RPBE//rev-vdW-DF2 run on atomic O adsorbed on Rh(211) precovered with 5.6 C per nm², 1.07 nm² cell (remark: the same calculation in rev-vdW-DF2 missed its lab check on clean surfaces; the surface itself rearranges; the layer has a lower arrangement that the search missed) finished: formation energy relative to H2O(g) and H2(g) = 0.59 eV, shift in adsorption energy vs. the clean surface (positive if weaker) = 0.22 eV
RPBE//rev-vdW-DF2 run on Ir(C2H4)2Cp adsorbed on Ir(111) precovered with 1.2 (Cp) per nm², 1.61 nm² cell (remark: the same calculation in rev-vdW-DF2 missed its lab check on clean surfaces) finished: formation energy (against Ir(C2H4)2Cp(g)) = 0.42 eV
DD-PBE0 run on F_O defect in amorphous InGaZnO4, O position with first-shell Ga at 1.84, 1.88 Å and Zn at 2.03 Å in the undefected host, E_F at the CB minimum, (1/2)F2 and (1/2)O2 as energy references (remark: a learned potential made the glass; not checked against measurements; one site in one model; includes a lasting rearrangement of the glass) finished: energy of formation for charge state +1 = -0.33 eV
RPBE//rev-vdW-DF2 run on Cu(CH3N(CH2)CH2CH(CH3)O) adsorbed on Al/Cu-terminated θ-CuAl2(101) (remark: the same calculation in rev-vdW-DF2 missed its lab check; the surface itself rearranges) finished: formation energy relative to Cu(s), CH4(g), NH3(g), H2O(g) and H2(g) = 5.34 eV
r2SCAN+rVV10//rev-vdW-DF2 run on OOH adsorbed on Ru(0001) precovered with 1.9 chd per nm², 1.59 nm² cell, chd: 1,3-cyclohexadiene (remark: the same calculation in rev-vdW-DF2 missed its lab check on clean surfaces; an adsorbed state may be short-lived) finished: formation energy relative to H2O(g) and H2(g) = 3.07 eV
HISS run on Si-site vacancy in the interface region of SiO2 on a 4H-SiC(1-100) substrate, 0.2 Å into the 4H-SiC from interface 2, at a site bonded to 3 C + 1 O, Fermi level at the VBM of 4H-SiC, against Si (remark: one site in one model; the defect moves or rebonds away from this site; not checked against measurements) finished: formation energy for a defect charge of +2 = 5.30 eV, formation energy for a defect charge of +1 = 6.64 eV, formation energy for a defect charge of 0 = 8.83 eV
DD-PBE0 run on fluorine incorporated in place of oxygen in an amorphous oxide of In, Ga and Zn in the atomic ratio 3:1:2, at an O site originally bonded to Zn at 1.94 Å, Ga at 1.95 Å, Zn at 2.06 Å, In at 2.24 Å, Fermi level at the conduction band minimum, against ½F2 and ½O2 (remark: a learned potential made the glass; not checked against measurements; one site in one model; may include the glass's own relaxation; includes a lasting rearrangement of the glass) finished: energy of formation for charge state +1 = -1.09 eV
RPBE//rev-vdW-DF2 run on cyclo[C(CH2O)CHCHCHCH](ads) on Pt(111) (remark: the same calculation in rev-vdW-DF2 missed its lab check) finished: formation energy E_f with respect to gaseous H2O, CH4 and H2 = 8.72 eV
optB88-vdW//rev-vdW-DF2 run on Al(Me-amd)Cl adsorbed on Al-terminated NiAl(100), Me-amd: N,N'-dimethylacetamidinate (remark: the same calculation in rev-vdW-DF2 missed its lab check) finished: formation energy relative to Al(s), CH4(g), NH3(g), HCl(g) and H2(g) = -1.02 eV
RPBE//rev-vdW-DF2 run on SiH3SiH2 on Si-precovered (11.8 nm⁻²), Si-terminated TaSi2(10-12), supercell area of 1.53 nm² (remark: the same calculation in rev-vdW-DF2 missed its lab check on clean surfaces) finished: formation energy relative to SiH4(g) and H2(g) = -0.39 eV
rev-vdW-DF2 run on CH3C(CH)O* on Al/Ru-terminated RuAl(110) (remark: this method missed its lab check) finished: formation energy E_f with respect to gaseous CH4, H2O and H2 = 1.96 eV
optB88-vdW//rev-vdW-DF2 run on adsorbed HCO on Mo(110) with preadsorbed CO at 12.5 per nm², supercell area of 1.12 nm² (remark: the same calculation in rev-vdW-DF2 missed its lab check on clean surfaces) finished: formation energy E_f with respect to gaseous CH4, H2O and H2 = 1.68 eV, shift in adsorption energy vs. the clean surface (positive if weaker) = 1.53 eV
RPBE//rev-vdW-DF2 run on CHCHCC adsorbed on Si/Ti-terminated Ti5Si3(0001) (remark: the same calculation in rev-vdW-DF2 missed its lab check; the program warned about an electronic state) finished: formation energy relative to CH4(g) and H2(g) = 5.14 eV
optB88-vdW//rev-vdW-DF2 run on Al(CH3) adsorbed on η2-CuAl(001) terminated by Al and Cu (axes b < c < a) (remark: the same calculation in rev-vdW-DF2 missed its lab check) finished: formation energy, ΔE_form, using solid Al, CH4 gas and H2 gas as references = 0.12 eV
HISS run on an As vacancy near the interface of Al2O3 on As-terminated GaAs(001), 0.7 Å into the GaAs from interface 1, the upper As-terminated (001) face of GaAs against Al2O3, at a site bonded to 2 Al + 2 Ga, Fermi level at the VBM of GaAs, against grey As (remark: one site in one model; includes a wider rearrangement of the stack; the defect moves or rebonds away from this site; not checked against measurements) finished: formation energy for a defect charge of -1 = 3.73 eV
RPBE//rev-vdW-DF2 run on HfCp(NH)Cl3 adsorbed on Hf/N-terminated HfN(100) (remark: the same calculation in rev-vdW-DF2 missed its lab check) finished: formation energy relative to Hf(s), CH4(g), HCl(g), NH3(g) and H2(g) = -1.84 eV